Computed values

formula & theory & remark & reaction energy (electronic) [eV] & reaction free energy ΔG(T = 200 °C, p_i = 1 bar for each gas) [eV] & reaction free energy ΔG(T = 300 °C, p_i = 1 bar for each gas) [eV] & reaction free energy ΔG(T = 400 °C, p_i = 1 bar for each gas) [eV] \\
\hline
reaction 1/2 [RuCl2(CO)3]2(g) → Ru(s) + Cl2(g) + 3 CO(g) & optB88-vdW//rev-vdW-DF2 & this method missed its lab check, putting depositions too far uphill & 4.94 & 2.30 & 1.80 & 1.31 \\
reaction MoO2I2(g) + 2 H2(g) → Mo(s) + I2(g) + 2 H2O(g) & rev-vdW-DF2 & this method missed its lab check, putting depositions too far uphill & 0.59 & 0.87 & 0.86 & 0.85 \\